DFT results

| Formula | Symmetry | System | Theory | Remark | Highest phonon wavenumber at q = 0 (without LO–TO splitting) [cm-1] |
|---|---|---|---|---|---|
| BiTeF | P3m1, #156 | -0.8% [11-20] uniaxial strain | HSE06+D3 | without LO-TO splitting | 176 |
| Zn4STe3 | Pmm2, #25 | - | DFT-r2SCAN | without LO-TO splitting | 284 |
| In5P2As3 | I-4m2 | - | vdW-DF2 | without LO-TO splitting | 272 |
| Cd4HgSe5 | R3m, #160 | external pressure of 2 GPa | DFT-r2SCAN | without LO-TO splitting | 205 |
| ScGa5N6 | P-4m2, #115 | - | DFT-PBEsol | without LO-TO splitting | 722 |
| Heusler VRu2Si | - | - | DFT (LDA) | not the ground state; without LO-TO splitting | 309 |
| HgZn3Se3Te | R3m, #160 | - | DFT-r2SCAN | without LO-TO splitting | 232 |
| MgTa2C | R3m, #160 | - | MACE-MPA-0 (machine-learned potential) | without LO-TO splitting | 506 |
| NbReMo2Se8 | Pmm2 | -1.5% biaxial strain in the (010) plane | r2SCAN+rVV10 | without LO-TO splitting | 340 |
| Cu2VS4 | P-42m, #111 | +1.6% isotropic strain within the (001) plane | r2SCAN+D3(BJ) | without LO-TO splitting | 466 |
| Ba2LaTaO6 | R-3, #148 | - | MACE-MPA-0+D3(BJ) (machine-learned potential) | without LO-TO splitting | 755 |
| HgPb3S2Se2 | Pmm2, #25 | - | DFT-r2SCAN | without LO-TO splitting | 212 |
| Mo2Ge | P-31m, #162 | - | DFT-HSE06 | doubtful: it relaxed to a cell whose proportions differ from the given one's by over 8%; without LO-TO splitting | 312 |
| NbAsS | Immm | +3% uniaxial strain along [001] | SevenNet-0 (machine-learned potential) | without LO-TO splitting | 297 |
| Sc2B2O4SeS | Cm, #8 | - | DFT-PBEsol | without LO-TO splitting | 1489 |
| LiRhS2 | P-3m1, #164 | - | DFT-r2SCAN | without LO-TO splitting | 324 |
| SbF3 | Ama2, #40 | - | PBEsol+D3(BJ) | without LO-TO splitting | 548 |
| RbK2H2F | I4/mmm, #139 | - | DFT-r2SCAN | without LO-TO splitting | 760 |
| Ba4CaSe5 | R-3m, #166 | - | DFT-r2SCAN | without LO-TO splitting | 215 |
| PtCoSi2 | P21 | - | MACE-MPA-0 (machine-learned potential) | without LO-TO splitting | 341 |
| TiRhAu | C2/c, #15 | - | HISS | without LO-TO splitting | 253 |
| Sn7GeAs8Se8 | P2, #3 | external pressure of 1 GPa | PET-OMat-S+D3(BJ) (machine-learned potential) | without LO-TO splitting | 277 |
| FrPdS2 | Cmcm | - | DFT-r2SCAN | without LO-TO splitting | 357 |
| α-Mg2C3 | - | [001], [010] shear strain component = +2.25% | DFT-r2SCAN | without LO-TO splitting | 1754 |